Q: What does r2SCAN+rVV10 give for the reaction Ge2H6(g) + H* → GeH3* + GeH4(g) (exchange with a surface group; the molecule's Ge atom gives one of its own H atoms to the leaving group, and takes the surface's) at a surface Si atom on H-covered Si(001)-2×1, strained by +3.0% in its plane (2.51 nm² cell) (remark: not checked against measurements)?
A: The ΔE‡ (from the adsorbed state) is 1.64 eV, the energy of the transition state above the separated reactants is 1.26 eV, the reverse barrier height with respect to the products in their adsorbed state is 1.57 eV and the overall activation energy, largest rise from any state to a later one, with desorption included is 1.64 eV.

Q: What does HSE06-D3(BJ)//r2SCAN+rVV10 give for the reaction RuCpEt(CO)2 → Ru(C5H5)(CO)2* + Et* (RuCpEt(CO)2 = dicarbonyl(cyclopentadienyl)(ethyl)ruthenium) on amorphous HfO2 with 6.7 OH per nm² (1.19 nm² cell) (remark: r2SCAN+rVV10 missed its lab check on barriers; a lower path may exist; a structure isn't fully relaxed; one patch of a glass that a learned potential made; the saddle may be that of another motion)?
A: The barrier height measured from the adsorbed state is 2.73 eV and the saddle-point energy relative to the isolated reactants is 1.47 eV.

Q: What does rev-vdW-DF2//r2SCAN+rVV10 give for the reaction SbH3(g) → SbH2* + H* (dissociative adsorption; SbH2 goes to the Si atom and H to the Ge atom) at the two atoms of one dimer (bare Si and bare Ge) on clean Si(001)-2x1 (surface cell area 2.36 nm²) (remark: r2SCAN+rVV10 missed its lab check on barriers; a lower path may exist)?
A: The ΔE‡ (from the adsorbed state) is 0.61 eV, the energy of the transition state above the separated reactants is -0.24 eV and the activation energy of the reverse reaction is 1.69 eV.

Q: What does rev-vdW-DF2//r2SCAN+rVV10 give for the reaction HfCp(OMe)3 → C8H13HfO3* + H* (by C-H scission, with the H going to the surface's N; HfCp(OMe)3 = (cyclopentadienyl)trimethoxohafnium) on bare TiN(100) (1.16 nm² cell) (remark: r2SCAN+rVV10 missed its lab check on barriers; crowded by its periodic images)?
A: The barrier height measured from the adsorbed state is 1.16 eV and the saddle-point energy relative to the isolated reactants is -1.71 eV.

Task: estimate the rev-vdW-DF2 on r2SCAN+rVV10 geometries result for the reaction Si-O + NH3 → Si-NH2 + H-O of one molecule with one Si-O bond in a-SiO₂ (normal density, bond-switching model) (averaged over 3 representative bonds) (remark: barely checked against measurements; the glass is a bond-switching model; probably about 0.2 eV too low, to judge by coupled cluster on molecules; at some sites the attacked bond doesn't fully break; at some sites it includes the molecule's move from another atom, where it may react more easily).
Answer: ETS − E(lowest state of the molecule beside the bond) 1.90 eV

Q: What does rev-vdW-DF2//r2SCAN+rVV10 give for the reaction MoCl5 → MoCl4* + Cl* at a full inhibitor layer of pyridine (bound by pyridine → C5H4N* + ½ H2; 4.7 per nm²) on clean Cu(111) surface (1.48 nm² surface unit cell) (remark: not checked against measurements; from a constrained structure, not a true saddle; the adsorbed precursor is ionized, so this holds only at about one per cell; the inhibitors move aside, over an unknown barrier; the top may be a constrained point on the way into the layer)?
A: The barrier height measured from the adsorbed state is 1.57 eV.

Q: What does r2SCAN+rVV10 give for the reaction [C6H5N]H* + Ru(EtCp)2 → [C6H5N]Ru(EtCp)* + EtCpH (Ru(EtCp)2 = bis(ethylcyclopentadienyl)ruthenium) at a full inhibitor layer of aniline (bound by aniline + OH* → C6H6N* + H2O; 4.5 per nm²), less one molecule per cell, on amorphous Al₂O₃ with 7.2 OH/nm² (1.11 nm² surface unit cell) (remark: not checked against measurements; a higher saddle may lie on the way; crowded by its periodic images; one patch of a glass that a learned potential made; the slab has a lower form)?
A: The barrier height measured from the adsorbed state is 3.94 eV.

Q: What does r2SCAN+rVV10 give for the etch step ClF3(g) → ClF2 (near the surface, with no covalent bond to it) + F (on 1 B), where the ClF2 is held as an anion (ClF3 breaking its Cl-F bond) on monolayer h-BN (1.35 nm² cell) (remark: not checked against measurements; a spin crossing wasn't calculated)?
A: The barrier height ΔE‡ above the adsorbed pre-reaction complex is 0.74 eV, the ΔETS vs. isolated reactants is 0.32 eV, the reverse barrier height is 0.42 eV and the effective activation energy Ea,eff (greatest rise from any state to any later state) is 0.74 eV.

Task: estimate the rev-vdW-DF2//r2SCAN+rVV10 result for the reaction CH3* + H* → CH4(g) (recombinative desorption) at the two atoms of one dimer (In-CH3 and P-H) on otherwise clean mixed-dimer InP(001)-(2×4) surface (surface cell area 2.77 nm²) (remark: r2SCAN+rVV10 missed its lab check on barriers).
Answer: activation energy 1.51 eV and reverse barrier height with respect to the products in their adsorbed state 1.80 eV

Q: What does r2SCAN+rVV10 give for the reaction O-H* + SiMe3(NMe2) → O-SiMe3* + HNMe2 (SiMe3(NMe2) = (dimethylamino)trimethylsilane) on wurtzite-structure (B4) CoO(0001) with 5.7 bridging OH per nm², standing in for the native oxide of cobalt (1.40 nm² surface unit cell) (remark: this method missed its lab check on barriers; a lower path may exist; the saddle may be that of another motion)?
A: The barrier height measured from the adsorbed state is 0.84 eV and the saddle-point energy relative to the isolated reactants is 0.03 eV.

Task: estimate the optB88-vdW//r2SCAN+rVV10 result for the reaction N-H* + MoOCl4 → N-MoCl4(OH)* on AlN(0001) with 75% of the surface Al atoms bearing NH₂ and 25% bearing NH₃ (1.00 nm² surface unit cell) (remark: r2SCAN+rVV10 missed its lab check on barriers; an electron probably moves on adsorption; other bonds change too; the adsorbed molecule is an ion; the polar slab has an unscreened field).
Answer: barrier height measured from the adsorbed state 1.27 eV

Q: What does RPBE//r2SCAN+rVV10 give for the reaction Cl* + H* → HCl(g) (recombinative desorption; both atoms leave one Ge atom) with both atoms from the first of two neighbouring top atoms that aren't dimerised (GeH-Cl and SnH-H) on otherwise H-terminated Ge(001)-(2×1) (surface cell area 2.56 nm²) (remark: r2SCAN+rVV10 missed its lab check on barriers)?
A: The activation energy is 1.60 eV and the reverse barrier height with respect to the products in their adsorbed state is 1.06 eV.

Q: What does r2SCAN+rVV10 give for the reaction Mo(C6H6)2 → C12H11Mo* + H* (by C-H scission) at a full inhibitor layer of acetic acid (bound by AcOH → C2H3O* + O* + ½ H2; 3.9 per nm²), less one molecule per cell, on clean Mo(110) surface (1.54 nm² surface unit cell) (remark: not checked against measurements; a spectator ligand has slipped on or left its metal; an unconfirmed saddle; the inhibitors move aside, over an unknown barrier)?
A: The barrier height measured from the adsorbed state is 0.07 eV.

Task: estimate the HSE06-D3(BJ)//r2SCAN+rVV10 result for the reaction O-H* + AlEt3 → O-AlEt2* + C2H6 (first ligand exchange) on hydroxylated (001) surface of monoclinic ZrO₂, bearing 7.5 bridging OH groups per square nanometre (surface cell area 1.07 nm²) (remark: r2SCAN+rVV10 missed its lab check on barriers).
Answer: ΔE‡ (from the adsorbed state) 0.34 eV, energy of the transition state above the separated reactants -1.71 eV, reverse barrier height with respect to the products in their adsorbed state 1.24 eV and overall activation energy, largest rise from any state to a later one, with desorption included 0.37 eV

Q: What does ωB97M-V//r2SCAN+rVV10 give for the reaction SiH2(g) + NH2* → NH(SiH3)* (insertion in a surface bond) at a surface Ga atom on otherwise H-terminated GaN(0001) (H coverage of 3/4 monolayer, adjacent Ga-H group, surface supercell of 1.05 nm²) (remark: not checked against measurements; a higher saddle may lie on the way; the surface rearranged as it relaxed)?
A: The ΔE‡ (from the adsorbed state) is 3.59 eV and the activation energy of the reverse reaction is 2.90 eV.

Q: What does HSE06-D3(BJ)//r2SCAN+rVV10 give for the reaction N-H* + EtI → N-C2H5* + HI (EtI = iodoethane) on NH₂/NH-terminated amorphous Si₃N₄ (4.3 NH₂/nm², 4.3 NH/nm²) (1.16 nm² surface unit cell) (remark: r2SCAN+rVV10 missed its lab check on barriers; its edge-sharing tetrahedra may be unusually reactive; one patch of a glass that a learned potential made; the slab has a lower form)?
A: The barrier height measured from the adsorbed state is 1.38 eV and the saddle-point energy relative to the isolated reactants is 0.67 eV.

Task: estimate the r2SCAN+rVV10 result for the reaction Cl* + H* → HCl(g) (recombinative desorption) at the two atoms of one dimer (Si-Cl and Si-H) on otherwise bare Si₀.₇₅Ge₀.₂₅(001)-2×1 surface, biaxially strained by −1.0% to match the in-plane lattice of Si (surface cell area 2.36 nm²) (remark: this method missed its lab check on barriers; a lower path may exist; no saddle was found; one random arrangement of the alloy).
Answer: activation energy 2.86 eV

Q: What does HSE06-D3(BJ)//r2SCAN+rVV10 give for the reaction Mo(cht)(CO)3 → Mo(cht)(CO)2* + CO (Mo(cht)(CO)3 = tricarbonyl(cycloheptatriene)molybdenum) on amorphous TiO₂ with 4.1 OH/nm² (1.46 nm² surface unit cell) (remark: r2SCAN+rVV10 missed its lab check on barriers; one patch of a glass that a learned potential made)?
A: The barrier height measured from the adsorbed state is 1.73 eV and the saddle-point energy relative to the isolated reactants is 0.48 eV.

Task: estimate the r2SCAN on r2SCAN+rVV10 geometries result for the reaction B-O + H2O → B-OH + H-O of one molecule with one B-O bond in borosilicate glass (BSG) with 4 B atoms per 15 Si atoms (Si₃₀B₈O₇₂ cell) (at a representative 1.37 Å B–O bond, attacked B coordinated by 3 O, leaving O by 1 B and 1 Si, B–O–Si angle 130°) (remark: barely checked against measurements; the glass is a bond-switching model; other bonds change too; probably about 0.2 eV too low, to judge by coupled cluster on molecules).
Answer: ETS − E(lowest state of the molecule beside the bond) 1.35 eV

Task: estimate the rev-vdW-DF2//r2SCAN+rVV10 result for the reaction H2(g) + Cl* → H* + HCl(g) (exchange with a surface group; the two bonds swap partners) at a surface Si atom on 4H-polytype SiC(0001) otherwise covered by H (adjacent Si-H group, surface supercell of 0.98 nm²) (remark: not checked against measurements).
Answer: ΔE‡ (from the adsorbed state) 2.50 eV, energy of the transition state above the separated reactants 2.46 eV and reverse barrier height with respect to the products in their adsorbed state 1.61 eV

Q: What does RPBE//r2SCAN+rVV10 give for the reaction H* + H* → H2(g) (recombinative desorption) at neighbouring atoms of two dimers in one row (Si-H and Si-H) on otherwise uncovered Si(001)-2×1 surface, one Sb atom buried just below the reacting site (surface cell area 2.36 nm²) (remark: r2SCAN+rVV10 missed its lab check on barriers)?
A: The activation energy is 1.95 eV and the reverse barrier height with respect to the products in their adsorbed state is 0.31 eV.

Task: estimate the RPBE//r2SCAN+rVV10 result for the etch step *Zn + *SH + HBr(g) → *Zn-Br + H2S(g) (HBr turning SH into H2S) on zinc-blende ZnS(110), with one H2S for each top Zn, a third of them split into SH and H (surface unit cell of 1.22 nm²) (remark: not checked against measurements; a barrierless path may exist; the reference surface relaxed to a lower form; the saddle covers only part of the step).
Answer: Ea from an intermediate 0.43 eV and ΔETS (relative to the separated reactants) 0.44 eV

Q: What does rev-vdW-DF2//r2SCAN+rVV10 give for the reaction C4H9S* → C4H9* + S* at a full inhibitor layer of butanethiol (bound by BuSH → C4H9S* + ½ H2; 5.7 per nm²) on clean Ru(0001) surface (1.57 nm² surface unit cell) (remark: r2SCAN+rVV10 missed its lab check on layers' densities and losses)?
A: The activation barrier is 0.67 eV.